We ran r2SCAN+rVV10 on rhombohedral La<sub>4</sub>P<sub>2</sub>Te (R-3m, rhombohedral) and found that its layer thickness d (between outermost atomic centres) is 10.78 Å, its single-layer strain on separation from the parent crystal is -0.7 %, its bulk interlayer spacing is 14.10 Å and its closest interlayer contact distance is 4.10 Å. We ran r2SCAN+rVV10 on trigonal Ba<sub>3</sub>N<sub>2</sub> (P-3m1, trigonal) and found that its layer thickness d (between outermost atomic centres) is 6.19 Å, its single-layer strain on separation from the parent crystal is 0.0 %, its bulk interlayer spacing is 10.67 Å and its closest interlayer contact distance is 5.02 Å. When Nb3TeBr3Cl4 (P3m1) is calculated with r2SCAN+rVV10, the layer thickness d (between outermost atomic centres) is 3.69 Å, the single-layer strain on separation from the parent crystal is 0.2 %, the bulk interlayer spacing is 6.59 Å and the closest interlayer contact distance is 3.57 Å. We ran r2SCAN+rVV10 on tetragonal LaFeB (P4/nmm, tetragonal) and found that its layer thickness d (between outermost atomic centres) is 5.32 Å, its single-layer strain on separation from the parent crystal is -0.4 %, its bulk interlayer spacing is 9.23 Å and its closest interlayer contact distance is 4.56 Å. We ran r2SCAN+rVV10 on Nb2PtSe4S2 (C2/m) and found that its layer thickness d (between outermost atomic centres) is 4.00 Å, its bulk interlayer spacing is 6.15 Å and its closest interlayer contact distance is 3.49 Å. We ran r2SCAN+rVV10 on orthorhombic Nb<sub>2</sub>PS<sub>10</sub> (P2<sub>1</sub>2<sub>1</sub>2, orthorhombic) and found that its layer thickness d (between outermost atomic centres) is 8.00 Å, its bulk interlayer spacing is 7.19 Å and its closest interlayer contact distance is 3.25 Å. When monoclinic CuAlTe<sub>2</sub> (Pm, monoclinic) is calculated with r2SCAN+rVV10, the layer thickness d (between outermost atomic centres) is 3.39 Å, the single-layer strain on separation from the parent crystal is -0.3 %, the bulk interlayer spacing is 6.31 Å and the closest interlayer contact distance is 4.07 Å. We ran r2SCAN+rVV10 on monoclinic CoV<sub>2</sub>S<sub>6</sub> (C2/m, monoclinic) and found that its layer thickness d (between outermost atomic centres) is 3.41 Å, its bulk interlayer spacing is 5.80 Å and its closest interlayer contact distance is 3.35 Å. We ran r2SCAN+rVV10 on monoclinic C<sub>5</sub>H<sub>10</sub>Ag<sub>2</sub>N<sub>4</sub>S<sub>2</sub> (P2/c, monoclinic) and found that its layer thickness d (between outermost atomic centres) is 6.28 Å, its bulk interlayer spacing is 6.37 Å and its closest interlayer contact distance is 2.25 Å. When rhombohedral Li<sub>2</sub>TcBr<sub>6</sub> (R-3, rhombohedral) is calculated with r2SCAN+rVV10, the layer thickness d (between outermost atomic centres) is 2.95 Å, the single-layer strain on separation from the parent crystal is 0.0 %, the bulk interlayer spacing is 6.11 Å and the closest interlayer contact distance is 3.80 Å. We ran r2SCAN+rVV10 on rhombohedral Ba<sub>8</sub>Pd<sub>3</sub>Au (R-3m, rhombohedral) and found that its layer thickness d (between outermost atomic centres) is 3.37 Å, its single-layer strain on separation from the parent crystal is 0.2 %, its bulk interlayer spacing is 7.26 Å and its closest interlayer contact distance is 4.62 Å. When Ba2Rh2SnSi (P4mm) is calculated with r2SCAN+rVV10, the layer thickness d (between outermost atomic centres) is 5.76 Å, the single-layer strain on separation from the parent crystal is 0.0 %, the bulk interlayer spacing is 9.83 Å and the closest interlayer contact distance is 4.95 Å. We ran r2SCAN+rVV10 on Sr2Ni3 (P-3m1) and found that its layer thickness d (between outermost atomic centres) is 4.73 Å, its single-layer strain on separation from the parent crystal is 0.3 %, its bulk interlayer spacing is 8.64 Å and its closest interlayer contact distance is 4.49 Å. We ran r2SCAN+rVV10 on rhombohedral PaSiBr (R-3m, rhombohedral) and found that its layer thickness d (between outermost atomic centres) is 7.59 Å, its single-layer strain on separation from the parent crystal is 0.0 %, its bulk interlayer spacing is 10.67 Å and its closest interlayer contact distance is 3.87 Å. When PaOSeI (R3m) is calculated with r2SCAN+rVV10, the layer thickness d (between outermost atomic centres) is 4.25 Å, the single-layer strain on separation from the parent crystal is 0.0 %, the bulk interlayer spacing is 7.45 Å and the closest interlayer contact distance is 3.90 Å. When triclinic C<sub>9</sub>H<sub>10</sub>NO<sub>9</sub>Tb (P-1, triclinic) is calculated with r2SCAN+rVV10, the layer thickness d (between outermost atomic centres) is 14.77 Å, the bulk interlayer spacing is 9.75 Å and the closest interlayer contact distance is 1.75 Å.